First-principles data

monoclinic Ni2SrF8 (space group #5) by r2SCAN+U → highest phonon frequency 705 cm-1, highest longitudinal phonon frequency at gamma 692 cm-1, mean phonon frequency 299 cm-1, Debye temperature of the mean phonon frequency 574 K, widest phonon gap 39 cm-1, zero point energy 55.6 meV/atom
rhombohedral CsBrF6 (space group #148) by r2SCAN meta-GGA → highest phonon frequency 592 cm-1, highest longitudinal phonon frequency at gamma 589 cm-1, mean phonon frequency 218 cm-1, Debye temperature of the mean phonon frequency 417 K, widest phonon gap 171 cm-1, zero point energy 40.5 meV/atom
EuMg2Bi2 (space group P-3m1) by r2SCAN+rVV10 (remark: may be too low, without LO-TO splitting) → highest phonon frequency 260 cm-1
Mg3BN3 (space group P63/m) by r2SCAN meta-GGA → highest phonon frequency 1115 cm-1, highest longitudinal phonon frequency at gamma 1115 cm-1, mean phonon frequency 489 cm-1, Debye temperature of the mean phonon frequency 938 K, widest phonon gap 115 cm-1, zero point energy 90.9 meV/atom
orthorhombic RhSbS3 (space group #62) by r2SCAN meta-GGA → highest phonon frequency 363 cm-1, mean phonon frequency 223 cm-1, Debye temperature of the mean phonon frequency 428 K, widest phonon gap 12 cm-1, zero point energy 41.5 meV/atom, isochoric specific heat at 298 K 0.348 J/(g K)
tetragonal scheelite NbLuO4 by r2SCAN meta-GGA → highest phonon frequency 827 cm-1, highest longitudinal phonon frequency at gamma 826 cm-1, mean phonon frequency 361 cm-1, Debye temperature of the mean phonon frequency 693 K, widest phonon gap 75 cm-1, zero point energy 67.2 meV/atom
monoclinic Pu2C3N6 (space group #12) by r2SCAN meta-GGA → highest phonon frequency 2202 cm-1, highest longitudinal phonon frequency at gamma 2202 cm-1, mean phonon frequency 552 cm-1, Debye temperature of the mean phonon frequency 1060 K, widest phonon gap 645 cm-1, zero point energy 102.7 meV/atom
Zn2MnO3 (space group Cc) by r2SCAN+U → highest phonon frequency 550 cm-1, highest longitudinal phonon frequency at gamma 537 cm-1, mean phonon frequency 311 cm-1, Debye temperature of the mean phonon frequency 596 K, widest phonon gap 120 cm-1, zero point energy 57.8 meV/atom